DFT results

* MgIr₄Zn₂Ga (P4/mmm), Ga_{Zn}⁰ (site 2 of 2), supercell size: 32 atoms, reference: pure elements: PET-OMat-S (machine-learned potential) defect formation energy -0.89 eV
* ScHfIr₂ (Immm): HSE06 electronic density of states near the Fermi level (within about 0.4 eV) 0.300 states/eV per atom
* ZrTaIr₂ (P4/mmm), Au_{Ir}, 1 of 16 replaced: r2SCAN+rVV10 electronic density of states near the Fermi level (within about 0.4 eV) 0.688 states/eV per atom
* Sr₂Cu₃Ga₄Ge (P4̄m2): r2SCAN+SOC electronic density of states near the Fermi level (within about 0.4 eV) 0.380 states/eV per atom
* LiPbBr₃ (P2₁/m), Zn_{Li}, 1 of 6 replaced: HSE06 calculated widest DOS gap near the Fermi level E_F 3.819 eV, calculated HOMO-LUMO gap 0.000 eV
* ScZrGa₄(010) surface (Imm2), 6.6 Å slab: GGA-PBEsol work function Φ 4.38 eV
* Hf₆NO (P3̄1c), Zr_{Hf}, with 2.78% zirconium: GGA-PBEsol electronic density of states near the Fermi level (within about 0.4 eV) 0.551 states/eV per atom
* Pd₃Se (P1): r²SCAN electronic density of states near the Fermi level (within about 0.4 eV) 0.456 states/eV per atom
* Rb₆HgS₄ (P6₃mc), Al_{Hg}, 1 of 4 replaced: r2SCAN+D3(BJ)-ATM (remark: doubtful: the moment doesn't fit the electron count, so bands are partly filled on this k-mesh) total magnetic moment per cell 0.778 μ_B, max. atomic spin moment m_s 0.021 μ_B
* Cd₂Zn₅S₅Se₂ (R3m), Sb_{S} (site 4 of 5), 1 of 15 replaced: TASK calculated widest DOS gap near the Fermi level E_F 1.499 eV, calculated HOMO-LUMO gap 0.000 eV
* FrNa2Cu3P2 (R-3m), neutral P-on-Cu antisite, 32-atom cell: r²SCAN maximum change in position of a host atom 0.363 Å
* V₂PdAuS₄ (P3̄m1), In_{V}, 1 of 8 replaced: r²SCAN (remark: doubtful) electronic density of states near the Fermi level (within about 0.4 eV) 0.333 states/eV per atom, spin polarisation of the electronic states near the Fermi level 11.19 %, total magnetic moment per cell 2.057 μ_B, max. atomic spin moment m_s 1.248 μ_B
* Rb2GeCl4Br2 (I4/mmm), S substituting for Cl, 1 in 16: r2SCAN+rVV10 ΔE_sub 3.09 eV
* FeIr₄ (C2/m), Zn_{Fe}, 1 of 6 replaced: r²SCAN electronic density of states near the Fermi level (within about 0.4 eV) 0.759 states/eV per atom, spin polarisation of the electronic states near the Fermi level 1.12 %, total magnetic moment per cell 3.42 μ_B, max. atomic spin moment m_s 3.230 μ_B
* YHBr₂ (R3m), Vac_{H}⁰, supercell size: 28 atoms, reference: pure elements: PET-OMat-S+D3(BJ) (machine-learned potential) defect formation energy 1.23 eV
* MgZnSnO₄ (Imma), Vac_{O}⁰ (next to 1 Mg, 2 Sn and 1 Zn), supercell size: 28 atoms, reference: pure elements: r²SCAN defect formation energy 5.00 eV